Computed values

Calculations on C on Si's site next to P on Si's site in 4H-SiC (P63mc) (on the quasi-cubic site of Si and the quasi-cubic site of Si, net spin 1 μB at charge 0 and 0 μB at charge -1) with DFT (r2SCAN) (remark: one charge is never the lowest (negative U); such barriers missed their lab check, and real ones can be far lower) yield a classical capture barrier from the configuration-coordinate curves (electron capture at charge 0) of 0.14 eV, a Marcus capture barrier (electron capture at charge 0) of 0.14 eV and a Marcus capture barrier (hole capture at charge -1) of 1.53 eV.
With hybrid DFT (HSE06), we obtain for the complex formed by an O-site vacancy and O-site C (VO–CO) in ferroelectric orthorhombic HfO$_{2}$ (charge +3, spin 1/2, on the O site with 3 Hf at a mean 2.10 Å and the O site with 4 Hf at a mean 2.18 Å, about C1 symmetry, nucleus: O with 1 C at 1.40 Å and 3 Hf at 2.07 to 2.61 Å, 1.4 Å from the atom with the most spin) (remark: the electron may be partly the host's own) a principal ¹⁷O hyperfine value (smallest in size) of 5.08 MHz, a principal ¹⁷O hyperfine value (middle in size) of 6.84 MHz, a principal ¹⁷O hyperfine value (largest in size) of -48.9 MHz and a core-polarization part of the isotropic ¹⁷O hyperfine coupling of 14.3 MHz.
With HSE06 (partly with r2SCAN force constants) + T-matrix and Boltzmann transport, we obtain for H in an interstitial position (H$_{\mathrm{i}}$) in argutite (GeO$_{2}$) (charge +1, defect conc. 1E20 cm-3, w/o free-carrier scattering) (remark: the same calculation in r2SCAN missed its lab check on dopants that give free carriers; the defect's scattering is probably a little low) a mean phonon-defect scattering rate (1.5 THz) of 0.11 ns⁻¹, a mean phonon-defect scattering rate (2 THz) of 0.33 ns⁻¹, a mean phonon-defect scattering rate (3 THz) of 1.9 ns⁻¹, a mean phonon-defect scattering rate (4 THz) of 8.5 ns⁻¹, a mean phonon-defect scattering rate (6 THz) of 29 ns⁻¹ and a mean phonon-defect scattering rate (8 THz) of 31 ns⁻¹.
With harmonic transition-state theory on rev-vdW-DF2, we obtain for SiH$_{3}$N(CH$_{3}$)$_{2}$(a) → N(CH$_{3}$)$_{2}$(a) + SiH$_{3}$(a) on Si-terminated CoSi$_{2}$(111) with 3.6 adsorbed CO per nm² (1.12 nm² of surface per periodic cell) (remark: this method missed its lab check on clean surfaces' barriers; a lower path may have been missed; any barrier to entering the layer is left out; may be too fast, as any rise to the separated fragments isn't counted) a log10 of the reaction probability per collision from the gas (300 °C, if the layer doesn't block it) of -4.0.
With HSE06 on r2SCAN+rVV10 geometries, we obtain for tetragonal (P42/nmc) Hf0.5Zr0.5O2 with La on 12.5% of the cation sites and compensating vacancies on 3.12% of the O sites (clamped to the polar phase's (111) plane at +2% biaxial strain, in its own lowest orientation, one quasi-random Hf14Zr14La4O62 cell) (remark: not checked against measurements; the tetragonal cell is distorted, and is tetragonal only on average) a calculated band gap (counting any defect levels) of 5.5 eV.
Calculations on the complex formed by Zr-site Y and O-site Cl (YZr–ClO) in monoclinic ZrO$_{2}$ (charge +1, spin 1/2, on the O site with 3 Zr at a mean 2.09 Å, about C1 symmetry, nucleus: Zr with 6 O at 2.02 to 2.30 Å and 1 Cl at 2.47 Å, 2.3 Å from the atom with the most spin) with hybrid DFT (HSE06) (remark: this charge is never the stable one; the isotropic part is numerically unsure by about 3 MHz; the isotropic part lacks core polarization) yield a principal ⁹¹Zr hyperfine value (smallest in size) of 7.11 MHz, a principal ⁹¹Zr hyperfine value (middle in size) of 8.01 MHz and a principal ⁹¹Zr hyperfine value (largest in size) of 8.47 MHz.
Calculations on a freestanding (111) thin film (t = 5 nm) of Au (Fm$\bar{3}$m) (number of atomic layers: 21, T: 300 K, transport axis: [1$\bar{2}$1]) with PBEsol on rescaled r2SCAN geometries (remark: not checked against measurements) yield a ballistic conductance per width of 53.9 G₀/nm, a ballistic conductance per cross-sectional area of 0.844 ×10¹⁵ S/m², a ratio to the bulk's ballistic conductance per area of 0.956 and a ratio to the bulk's conductivity (at the same constant relaxation time) of 0.942.
Calculations on O-site S (SO) in ZrPbO$_{3}$ (Pbam) (site 4f (2 Zr neighbours, ⟨d⟩ = 2.05 Å)) with r2SCAN with HSE06 band edges (remark: a charge may not be stable; a lower state may be missing; a further charge may be stable) yield a lowest stable charge of -2 e.